* first transition state of Sn-O bond breaking in the aqueous etching of SnO by HF (modeled with the Sn(OH)-OSnOH cluster), 3 further explicit waters, etchant at 1 mol/L, a path on which the metal first binds the new group; at this point: Sn-F forms: B3LYP-D4/C-PCM length of the Sn–O bond to the leaving group 2.186 Å, imaginary frequency magnitude 78 cm^-1, r(Sn–F, forming) 2.828 Å, entering group–reaction centre–leaving group angle 134 deg
* second intermediate in the aqueous cleavage of the Sn-O bond of Sn(OH)3-OZn(OH)(H2O)2 (a cluster model of an oxide of In, Ga, Zn or Sn, such as IGZO or ITO) by H2O2 (keeping its O-O bond), 3 further explicit waters, etchant at 1 mol/L, a path on which the metal first binds the new group; at this point: with the bond whole and a new group other than water on the metal: B3LYP-D4/C-PCM length of the Sn–O bond to the leaving group 2.140 Å